Formula  Space group  experiment  Method  Result
In3Ga3TeSe5Cl6  P1  -  HSE06  calculated band gap Eg 3.33 eV
Bi3Pd  Im-3  -  r2SCAN+rVV10  K0 69 GPa
garnet-type Na3O12Sc2V3  -  -  r²SCAN  calculated band gap Eg 3.59 eV
MgPd2Sn  Fm-3m  -  r²SCAN  reflectance difference between polarizations at 633 nm 0 points
N16W4Y7Zr  Pm  -  r²SCAN  modulus of rigidity 68 GPa; Young's modulus 177 GPa
AsHf4Si3Te4  P-42m  -  PBEsol  intrinsic resistivity at 300 K 18.1 μΩ-cm
Sc2S3  P63/m  Sc2S3 (Fddd): band gap 2.8 eV  HSE06  calculated minimum direct band gap 2.02 eV
FeTiO3  Pna21  FeTiO3 (ilmenite, R-3): density 4.7 g/cm³ (specific gravity)  r2SCAN+U  density 4.93 g/cm^3